{"formula": "GaAl4Sb5", "sg": "Imm2", "case": "Vac(Sb), Wyckoff position 2b at (0, 0.5, 0.75), most favourable chemical potential limit for the defect", "xc": "r2SCAN+rVV10 with HSE06 band edges", "remark": "further charges may be stable", "defect formation energy E^f for a mid-gap Fermi level [eV]": 2.83}
{"formula": "Yb5Pb3", "sg": "P63/mcm", "case": "dilute solid solution of sulfur", "xc": "r2SCAN", "remark": "it replaces Pb; with a chemical potential of -0.84 eV for the replaced atom", "solution enthalpy referenced to the pure solute element [eV]": -2.92}
{"formula": "HfSiO4", "sg": "I41/amd", "case": "interstitial N", "xc": "DD-RSH-CAM", "PL FWHM (300 K, electron capture, initial charge 0) [eV]": 0.96}
{"formula": "Bi5Cu4S10", "sg": "C2/m", "case": "(20-1) surface, terminated by S over Bi", "xc": "r2SCAN", "outward shift δz of outer S atoms with respect to mid-slab [Å]": 0.41}
{"formula": "half-Heusler TiFeSb", "case": "(100) surface, terminated by TiSb over Fe", "xc": "r2SCAN", "vacuum work function [eV]": 3.76}
{"formula": "Y5ZrN6", "sg": "C2/m", "case": "(010) surface, ending in Y2N2 over YZrN2", "xc": "r2SCAN", "vacuum work function [eV]": 2.80}
{"formula": "InSn2SbTe5", "sg": "Cmc21", "xc": "r2SCAN+rVV10", "computed band-gap energy [eV]": 0.86}
{"formula": "Pd2B", "sg": "Pnnm", "case": "(010) surface, terminated by Pd over B", "xc": "r2SCAN", "outward shift δz of outer Pd atoms with respect to mid-slab [Å]": -0.21}
{"formula": "BaCuScSe3", "sg": "Cmcm", "case": "(130) surface, ending in Cu over Ba", "xc": "r2SCAN", "direction-averaged surface stress (tensile positive) [N/m]": 0.8}
{"formula": "SbF5", "sg": "C2/c", "case": "(100) surface, ending in F over F and SbF, from the bulk band edges", "xc": "HSE06", "ionization potential [eV]": 12.24}
{"formula": "BaSn3", "sg": "P63/mmc", "case": "(10-10) surface, terminated by Ba over Sn", "xc": "r2SCAN", "γ_surf [J m⁻²]": 0.41}
{"formula": "sapphire (Al2O3)", "case": "Ca(Al)-Vac(Al)", "xc": "HSE06", "remark": "Ca_Al–v_Al(-4) may not be converged; Ca_Al–v_Al can rearrange into a lower defect; v_Al can rearrange into a lower defect", "pairing energy (> 0 is attractive) for Ca(Al)′ + Vac(Al)′′′ -> (Ca(Al)-Vac(Al))′′′′ [eV]": -0.78}
{"formula": "chalcopyrite AgGaS2", "case": "Si(Ga), growth conditions giving the lowest defect formation energy", "xc": "r2SCAN with HSE06 band edges", "formation energy at the VBM for charge state +1 [eV]": -0.74, "formation energy at the VBM for charge state 0 [eV]": 1.47, "formation energy at the VBM for charge state -1 [eV]": 4.10}
{"formula": "Ag2Ga2TeSe3", "sg": "C2", "case": "Vac(Te)", "xc": "r2SCAN+rVV10 with HSE06 band edges", "zero-phonon line for electron capture in charge state 0 [eV]": 0.73, "lattice relaxation energy for electron capture by the 0 charge state [eV]": 0.93}
{"formula": "Ba2AgSb", "sg": "Fm-3m", "case": "C(Sb), growth conditions giving the lowest defect formation energy", "xc": "r2SCAN+rVV10 with HSE06 band edges", "formation energy at the VBM for charge state 0 [eV]": 4.18, "formation energy at the VBM for charge state -1 [eV]": 4.38}
{"formula": "Ag2InAlO4", "sg": "P-3m1", "case": "Sn(In), in equilibrium with the host's decomposition products", "xc": "r2SCAN with HSE06 band edges", "formation energy at the VBM for charge state +1 [eV]": -1.05, "formation energy at the VBM for charge state 0 [eV]": 0.94}
{"formula": "Sm2Cr2C3", "sg": "C2/m", "case": "(20-1) surface, terminated by Sm over C", "xc": "r2SCAN", "vacuum work function [eV]": 2.76}
{"formula": "SrSiO3", "sg": "P-1", "case": "interstitial O, in the growth that favours it most", "xc": "r2SCAN with HSE06 band edges", "defect formation energy E^f for a mid-gap Fermi level [eV]": 2.16}
{"formula": "HfRhCuSn", "sg": "F-43m", "case": "(100) surface, terminated by RhCu over HfSn", "xc": "r2SCAN", "vacuum work function [eV]": 4.50}
{"formula": "PbC12N4H10Br2", "sg": "P-1", "case": "small hole polaron", "xc": "r2SCAN+rVV10", "polaron binding energy [eV]": 0.34, "Et − Ev [eV]": 1.25, "lattice deformation energy [eV]": 0.91, "migration barrier [eV]": 0.30}
{"formula": "YZnPS", "sg": "R-3m", "xc": "r2SCAN+rVV10", "overall nucleus-to-nucleus thickness of the 2D sheet [Å]": 9.49, "single-layer strain on separation from the parent crystal [%]": -0.2, "centre-to-centre layer separation in the crystal [Å]": 12.46, "shortest interatomic distance between layers [Å]": 3.80}
{"formula": "SrMg3TiN4", "sg": "I41/a", "case": "H(i), growth conditions giving the lowest defect formation energy", "xc": "r2SCAN with HSE06 band edges", "formation energy at the VBM for charge state +1 [eV]": -0.81, "formation energy at the VBM for charge state -1 [eV]": 3.75}
{"formula": "Zn4TeSe3", "sg": "R3m", "case": "(11-20) surface, terminated by Zn4TeSe3 over Zn4TeSe3", "xc": "r2SCAN+rVV10", "outward shift δz of outer Te atoms with respect to mid-slab [Å]": 0.54, "outward shift δz of outer Se atoms with respect to mid-slab [Å]": 0.04}
{"formula": "LiCa7Ge3H3", "sg": "Pnma", "case": "Li(i), growth conditions giving the lowest defect formation energy", "xc": "r2SCAN with HSE06 band edges", "formation energy at the VBM for charge state +1 [eV]": 0.25, "formation energy at the VBM for charge state 0 [eV]": 1.48}
{"formula": "wurtzite GaN", "case": "Si(i) migration, charge state +4", "xc": "RPA+ on r2SCAN's orbitals", "remark": "In r2SCAN another form that isn't compact lies up to 0.1 eV below the one that the barrier counts from; this method missed its lab check", "activation energy for migration in the (0 0 1) plane [eV]": 2.02}
{"formula": "tetragonal YNbO4", "sg": "I41/a", "case": "small hole polaron", "xc": "r2SCAN", "polaron binding energy [eV]": 0.40, "Et − Ev [eV]": 1.43, "lattice deformation energy [eV]": 1.03, "migration barrier [eV]": 0.11}
{"formula": "SrCuInS3", "sg": "P21/m", "case": "Sr(In), growth conditions giving the lowest defect formation energy", "xc": "r2SCAN with HSE06 band edges", "remark": "further charges may be stable", "defect formation energy E^f for a mid-gap Fermi level [eV]": 0.17}
{"formula": "rhombohedral SbI3", "sg": "R-3", "case": "Te on Sb's site", "xc": "r2SCAN+rVV10 with HSE06 band edges", "emission linewidth at 300 K for hole capture by the -1 charge state [eV]": 0.35}
{"formula": "GePO3F", "sg": "P21/c", "xc": "r2SCAN+rVV10", "centre-to-centre layer separation in the crystal [Å]": 6.21, "shortest interatomic distance between layers [Å]": 2.69}
{"formula": "Ni(BF4)F", "sg": "C2/c", "case": "(110) surface, ending in F over B, F and F", "xc": "r2SCAN+U", "outward shift δz of outer F atoms with respect to mid-slab [Å]": -0.09}
{"formula": "FeCoSn2", "sg": "P2/m", "case": "(100) surface, terminated by a half-occupied layer of Fe over Co", "xc": "r2SCAN", "direction-averaged surface stress (tensile positive) [N/m]": 1.4}
{"formula": "4H-SiC", "case": "N(i)", "xc": "HSE06", "(2+/+) thermodynamic transition level above the valence band edge [eV]": 0.10, "(2+/+) thermodynamic transition level below the conduction band edge [eV]": 3.04, "(+/0) thermodynamic transition level above the valence band edge [eV]": 0.93, "(+/0) thermodynamic transition level below the conduction band edge [eV]": 2.21, "(0/-) thermodynamic transition level above the valence band edge [eV]": 2.08, "(0/-) thermodynamic transition level below the conduction band edge [eV]": 1.06}